Computed values

compound	system	theory	remark	result
amorphous indium gallium zinc oxide with an atomic ratio of In:Ga:Zn = 3:2:1	O atom (bonded to 1 In and 2 Ga; 3.30 Å from the defect) at an O vacancy (charge 0; the missing O was bonded to 3 In and 1 Zn; nearest metals In at 1.9 Å, Zn at 1.9 Å, In at 2.1 Å, In at 3.2 Å and Zn at 3.5 Å)	DFT (r2SCAN)	not checked against measurements; a learned potential made the glass; it may ionize in a larger cell; with the core hole its sign may differ	O 1s binding energy shift without final-state effects, relative to the O average in the defect-free film 0.34 eV; ΔEB(O 1s, initial state) with respect to the same site in the defect-free cell 0.24 eV
reaction Ti(CH3CH(CH3)O)4* → Ti(CH3CH(CH3)O)3(CH3C(CH3)O)* + H* on Si/Ti-terminated C54-TiSi2(131) (axes a < b < c)	-	optB88-vdW//rev-vdW-DF2	this method puts whole depositions too far uphill	ΔE of reaction with adsorbates at infinite separation 0.26 eV
SiH3Cl* → SiH3* + Cl* step on Si-terminated t-WSi2(112) at a CH3 precoverage of 4.8 nm⁻²	A = 1.24 nm²	RPBE//rev-vdW-DF2	the barrier may be too high, as the path starts above the reactants' lowest state; the surface itself rearranges; the layer rearranges into a higher form than its reference, and a lower one may exist; DFT didn't follow the whole path; the reactant is unbound in this method, so this means little	Ea from the adsorbed reactant 2.34 eV
Mo(CH2CHCH2)Cp(CO)2 adsorbed on Mo(110) precovered with 11.4 O per nm²	A = 1.75 nm²	rev-vdW-DF2	the layer rearranges into a higher form than its reference, and a lower one may exist; the layer has a lower arrangement that the search missed	d_min(Mo_ads-Mo_surf) 2.89 Å; d(C_ads–Mo_surf), shortest 2.09 Å; d(O_ads–Mo_surf), shortest 2.09 Å; d_max(Mo-C) within the adsorbate 2.46 Å; longest intra-adsorbate C-C bond length 1.50 Å; adsorbate Mo–H bond length 1.95 Å